At the r2SCAN level, the (010) surface of PbN3Br [Pnma] (6.3 Å film) shows an ionization energy of 6.1 eV.
At the HSE06 level, a freestanding sheet of Hf2ZrS4Se2 (remark: doubtful) shows an ionization energy of 6.6 eV.
At the r2SCAN level, the (010) surface of Cu2CdSiS3Se [Cm] (7.7 Å film) shows an ionization energy of 5.8 eV.
According to PBEsol, the (11-20) surface plane of MgCd4S2Te3 [R3m, #160] (4.4 Å film) has an ionization energy of 5.7 eV.
According to r2SCAN, the (100) surface plane of ordered Cd0.8Hg0.2S [Imm2, #44] (8.3 Å film) has an ionization energy of 6.2 eV.
At the PBEsol level, a freestanding sheet of Cu2TeCl6 shows an ionization energy of 6.0 eV.
At the r2SCAN level, the (100) surface of CaAlSiN3 [P21] (4.9 Å film) shows an ionization energy of 3.4 eV.
At the SCAN level, the (10-11) surface plane of Ge5Si [P-62m, #189] (8.8 Å film, hydrogen-capped) shows an ionization energy of 4.8 eV.
According to MS1, the (100) surface plane of SnSe3 [P21/m, #11] (16.8 Å film) has an ionization energy of 4.6 eV.
At the AM05 level, the (010) surface of RbC [Pnma] (11.7 Å film) shows an ionization energy of 2.5 eV.
At the HSE06 level, the (11-20) surface plane of MgCd3Se3Te [P3m1, #156] (4.4 Å film) shows an ionization energy of 6.4 eV.
According to r2SCAN, the (11-20) surface of Mg2Pb2SnS5 [R-3m] (5.9 Å film) has an ionization energy of 4.3 eV.